* tetragonal Fe2Co3 in I4/mmm, Cu incorporated on the Co sublattice (Cu_Co) (8-fold site), 1 out of 15: MACE-MPA-0 (machine-learned potential) substitution energy 0.83 eV
* tetragonal YZrGe in I4/mmm, Al incorporated on the Ge sublattice (Al_Ge), 1 out of 10: r²SCAN+D3(BJ)+SOC electronic DOS in a window of about ±0.4 eV centered on the Fermi energy 0.969 states/eV per atom
* rhombohedral Nb3N2 in R-3c: DFT-r2SCAN electronic DOS in a window of about ±0.2 eV centered on the Fermi energy 0.489 states/eV per atom
* In2Al2AsSb3 in P3m1, neutral Al vacancy (next to 1 As and 3 Sb), 32-atom cell: DFT-HSE06 theoretical gap between the highest occupied and lowest unoccupied levels 0.000 eV
* tetragonal CsKTaBr4I2 in I-4m2: DFT-r2SCAN density 4.609 g/cm³, mean NN distance 2.905 Å, lattice constant a 7.732 Å, unit-cell parameter c 11.16 Å, mean separation ⟨d⟩ between cesium and its 12 closest neighbors 3.896 Å, mean separation ⟨d⟩ between potassium and its 12 closest neighbors 3.896 Å
* Cd4ZnTe5 in I-4: Stillinger-Weber (force field) softest optical mode frequency at q = 0 (negative if unstable) 72.33 cm-1
* rhombohedral Sc4PdZnGa2 (11-20) surface in R-3m, d_slab = 9.3 Å: DFT-PBEsol E_surf 1.40 J/m²
* monoclinic VPtSe4 in C2/m, free-standing 2D crystal, N = 2 layers: BEEF-vdW electron affinity 5.14 eV
* orthorhombic Ga2Al3P3Sb2 in Imm2: PET-OMat-S (machine-learned potential) bulk modulus B_0 62 GPa
* tetragonal TiAg8 in I4/mmm: PET-OMat-S (machine-learned potential) atomic volume 17.8 Å3/atom
* Ni2AuInSb in P3m1, neutral Au vacancy, 45-atom cell: BLYP electronic DOS in a window of about ±0.4 eV centered on the Fermi energy 0.463 states/eV per atom
* orthorhombic LaIrAuAl5 in Imm2, neutral Au vacancy (V_Au), 32-atom supercell, elemental reference states: DFT-r2SCAN formation enthalpy 2.20 eV
* monoclinic Cd2Zn6SeS5Te2 in Cm: DFT-PBEsol formation energy from the elements -0.60 eV/atom
* monoclinic Ir7NiSn2Ge2 in Cm: N12 (remark: doubtful: it includes the strain energy of another functional's geometry) formation energy from the elements -0.19 eV/atom
* hexagonal NaLiO2 (11-20) surface in P6_3/mmc, d_slab = 6.6 Å: SevenNet-0 (machine-learned potential) E_surf 0.54 J/m²
* Rh5Sn in Cmmm, (010) surface, 17.4 Å film: SevenNet-l3i5 (machine-learned potential) E_surf 2.18 J/m²